Crystal  Symmetry  System  Method  Remark  Result  experiment
Al3 La3 Pd1 Si2  P31m  Al_Si[0], 27 atoms/cell  DFT (PBEsol)  -  density of electronic states g(E) within roughly 0.4 eV on either side of the Fermi level 0.511 states/eV per atom  -
Co2 Fe3 Pt1(10-10) slab  P-3m1  slab thickness = 10.5 Å  PBEsol+DMFT  -  largest screened d-shell local moment in the paramagnetic phase 2.707 Bohr magnetons; max. instantaneous d moment 2.874 Bohr magnetons  -
pseudolyonsite (Cu3V2O8)  -  Ga_Cu (site 1 of 2), 1 of 6 replaced  hybrid DFT (HSE06)  not the ground state; doubtful  calculated widest gap in the density of states around EF 2.136 eV  undoped Cu3V2O8 (phase not stated): band gap 2.0 eV (indirect)
Nb1 Pt1 Si1(010) slab  Pnma  slab thickness = 3.8 Å  PBEsol+DMFT  -  largest screened d-shell local moment in the paramagnetic phase 0.130 Bohr magnetons; max. instantaneous d moment 1.715 Bohr magnetons; mass enhancement factor 1.088  -
Ni1 Ti2  Fd-3m  -  optPBE-vdW  -  density of electronic states g(E) within roughly 0.4 eV on either side of the Fermi level 1.531 states/eV per atom  -
Co6PdNi  P3m1  -  SevenNet-0 (machine-learned potential)  -  volume per atom 11.6 Å3/atom  -
Ga2 Ir2 Mg1 Sc1  -  thin film exposing the (11-20) face, ca. 9 Å thick, outermost gallium exchanged for indium  TM  doubtful  density of electronic states g(E) within roughly 0.2 eV on either side of the Fermi level 0.370 states/eV per atom  -
Ba2 Bi1 Li2 Sb1  P-6m2  Se_Bi, 1 of 4 replaced  DFT (PBEsol)  -  calculated widest gap in the density of states around EF 0.589 eV; calculated HOMO-LUMO energy gap ΔEHL 0.000 eV  -
Pt1 Ru6(0001) slab  R-3m  slab thickness = 15.4 Å  HSE12s  -  density of electronic states g(E) within roughly 0.2 eV on either side of the Fermi level 0.868 states/eV per atom  -
S1 V1  Pnma  -  DFT-LDA  -  density of electronic states g(E) within roughly 0.4 eV on either side of the Fermi level 0.900 states/eV per atom  -
α-GeTe  -  Be_Ge, 1 of 16 replaced  hybrid DFT (HSE06)  -  calculated widest gap in the density of states around EF 0.818 eV; calculated HOMO-LUMO energy gap ΔEHL 0.818 eV  undoped GeTe (R3m): optical gap 0.8 eV (crystalline, approximate absorption edge, probably Burstein-shifted above the true gap)
Br6 K2 V1  Fm-3m  Va_K[0], 36-atom supercell, referenced to the pure elements  MACE-MPA-0 (machine-learned potential)  -  E_f 3.61 eV  -